PBE run on Pt2Ag intermetallic (Fd-3m, #227) finished: theoretical density = 15.77 g/cm3, energy above the lowest-energy combination of other phases = 62 meV atom⁻¹, cohesive energy per atom = 4.50 eV/atom, DOS at the Fermi level = 0.41 per eV per atom
r2SCAN run on CdS4SiSr (Ama2, #40) finished: theoretical density = 3.50 g/cm3, energy above the lowest-energy combination of other phases = -17 meV atom⁻¹, cohesive energy per atom = 4.09 eV/atom [experiment: CdS4SiSr (orthorhombic): density = 3.559 g/cm³ (single crystal, calculated from X-ray cell)]
r2SCAN run on Ca3Mg4Si4 (calcium magnesium silicide) (Pm, #6) finished: theoretical density = 2.05 g/cm3, energy above the lowest-energy combination of other phases = 169 meV atom⁻¹, cohesive energy per atom = 3.16 eV/atom, DOS at the Fermi level = 0.47 per eV per atom
r2SCAN run on Na3AuS2 (sodium gold sulfide) (R-3c, #167) finished: theoretical density = 3.95 g/cm3, energy above the lowest-energy combination of other phases = -20 meV atom⁻¹, cohesive energy per atom = 3.16 eV/atom
r²SCAN+rVV10 run on LaScGe (lanthanum scandium germanide) (I4/mmm, #139) finished: theoretical density = 5.51 g/cm3, energy above the lowest-energy combination of other phases = -37 meV atom⁻¹, cohesive energy per atom = 5.01 eV/atom, DOS at the Fermi level = 0.51 per eV per atom
r2SCAN run on Ba2Rh3In (P63/mmc) finished: theoretical density = 8.76 g/cm3, energy above the lowest-energy combination of other phases = 65 meV atom⁻¹, cohesive energy per atom = 4.07 eV/atom, DOS at the Fermi level = 0.56 per eV per atom
r²SCAN+D4 run on PtSTe (P31c, #159) finished: theoretical density = 8.07 g/cm3, energy above the lowest-energy combination of other phases = 104 meV atom⁻¹
r2SCAN run on perovskite H3KMg finished: theoretical density = 1.73 g/cm3, energy above the lowest-energy combination of other phases = -17 meV atom⁻¹, cohesive energy per atom = 2.27 eV/atom
r2SCAN run on RbLuMo2O8 (rubidium lutetium molybdenum oxide) (P-3m1, #164) finished: theoretical density = 4.12 g/cm3, energy above the lowest-energy combination of other phases = 16 meV atom⁻¹, cohesive energy per atom = 5.83 eV/atom
r²SCAN+rVV10 run on Ba3I2S4 (C2/c, #15) finished: theoretical density = 4.45 g/cm3, energy above the lowest-energy combination of other phases = -24 meV atom⁻¹, cohesive energy per atom = 4.29 eV/atom
r2SCAN run on GdCo4P4 (gadolinium cobalt phosphide) (P4/mmm, #123) finished: theoretical density = 6.46 g/cm3, energy above the lowest-energy combination of other phases = 103 meV atom⁻¹, cohesive energy per atom = 4.73 eV/atom, DOS at the Fermi level = 0.46 per eV per atom
r2SCAN run on DyScS3 (dysprosium scandium sulfide) (Pnma, #62) finished: theoretical density = 4.76 g/cm3, energy above the lowest-energy combination of other phases = 3 meV atom⁻¹
r2SCAN run on UAl4 intermetallic (Imma, #74) finished: theoretical density = 6.04 g/cm3, energy above the lowest-energy combination of other phases = -2 meV atom⁻¹, cohesive energy per atom = 4.20 eV/atom, DOS at the Fermi level = 0.33 per eV per atom [experiment: density = 6 g/cm³ (293 K)]
r²SCAN+D4 run on CdI (cadmium iodide) (C2/m, #12) finished: theoretical density = 5.48 g/cm3
r2SCAN run on Ir5Ga3B2 (iridium gallium boride) (P4/mbm, #127) finished: theoretical density = 15.44 g/cm3, energy above the lowest-energy combination of other phases = 129 meV atom⁻¹, cohesive energy per atom = 5.91 eV/atom, DOS at the Fermi level = 0.23 per eV per atom
r2SCAN run on ZrFe2Ge2 (zirconium iron germanide) (I4/mmm, #139) finished: theoretical density = 7.51 g/cm3, energy above the lowest-energy combination of other phases = 50 meV atom⁻¹, cohesive energy per atom = 4.91 eV/atom, DOS at the Fermi level = 0.27 per eV per atom
r²SCAN+rVV10 run on SrO2 (I4/mmm) finished: theoretical density = 4.83 g/cm3, energy above the lowest-energy combination of other phases = -114 meV atom⁻¹, cohesive energy per atom = 4.71 eV/atom [experiment: density = 4.78 g/cm³]
r²SCAN+rVV10 run on NaY3C (sodium yttrium carbide) (P-3m1, #164) finished: theoretical density = 3.63 g/cm3, energy above the lowest-energy combination of other phases = 39 meV atom⁻¹, cohesive energy per atom = 4.59 eV/atom
r2SCAN run on Ca5ClSb3 (P6_3/mcm, #193) finished: theoretical density = 3.94 g/cm3, cohesive energy per atom = 3.68 eV/atom
r²SCAN+D4 run on HfZrTe2O8 (P21) finished: theoretical density = 7.16 g/cm3, energy above the lowest-energy combination of other phases = 19 meV atom⁻¹
r2SCAN run on TlPbLaF6 (thallium lead lanthanum fluoride) (Imm2, #44) finished: theoretical density = 6.80 g/cm3, cohesive energy per atom = 4.80 eV/atom
r2SCAN run on Ca2Pd8As (calcium palladium arsenide) (P4/mmm, #123) finished: theoretical density = 8.99 g/cm3, energy above the lowest-energy combination of other phases = 39 meV atom⁻¹, cohesive energy per atom = 4.17 eV/atom, DOS at the Fermi level = 0.28 per eV per atom
PBE run on NaTa3N4 (sodium tantalum nitride) (P-3m1, #164) finished: theoretical density = 11.34 g/cm3, energy above the lowest-energy combination of other phases = 131 meV atom⁻¹, cohesive energy per atom = 6.71 eV/atom, DOS at the Fermi level = 0.05 per eV per atom
r²SCAN+rVV10 run on PtTe (platinum telluride) (R-3m, #166) finished: theoretical density = 11.26 g/cm3, energy above the lowest-energy combination of other phases = 154 meV atom⁻¹, cohesive energy per atom = 4.53 eV/atom, DOS at the Fermi level = 0.49 per eV per atom
r2SCAN run on AcB2N5O2P2 (Pmn2_1, #31) finished: theoretical density = 5.70 g/cm3, cohesive energy per atom = 5.95 eV/atom
r2SCAN run on BeCdSe4Si (I-4, #82) finished: theoretical density = 4.69 g/cm3, energy above the lowest-energy combination of other phases = 31 meV atom⁻¹, cohesive energy per atom = 3.49 eV/atom
r²SCAN+rVV10 run on Tl3AlF6 (thallium aluminum fluoride) (I4/m, #87) finished: theoretical density = 7.47 g/cm3, cohesive energy per atom = 4.35 eV/atom
r2SCAN run on NdNiSb (neodymium nickel antimonide) (P4/nmm, #129) finished: theoretical density = 7.98 g/cm3, energy above the lowest-energy combination of other phases = 99 meV atom⁻¹, DOS at the Fermi level = 0.40 per eV per atom
r2SCAN run on CaSm2CF4 (R-3m) finished: theoretical density = 5.92 g/cm3, energy above the lowest-energy combination of other phases = 4 meV atom⁻¹
PBE run on D022 Al3Hf (I4/mmm, #139) finished: theoretical density = 6.21 g/cm3, energy above the lowest-energy combination of other phases = 9 meV atom⁻¹, cohesive energy per atom = 4.56 eV/atom, DOS at the Fermi level = 0.31 per eV per atom
PBE run on Th3S2 (thorium sulfide) (I4/mmm, #139) finished: theoretical density = 9.56 g/cm3, energy above the lowest-energy combination of other phases = 103 meV atom⁻¹, cohesive energy per atom = 6.38 eV/atom, DOS at the Fermi level = 0.87 per eV per atom
r2SCAN run on NpTe2 (P4/nmm) finished: theoretical density = 8.91 g/cm3, energy above the lowest-energy combination of other phases = -23 meV atom⁻¹, cohesive energy per atom = 4.22 eV/atom, DOS at the Fermi level = 0.21 per eV per atom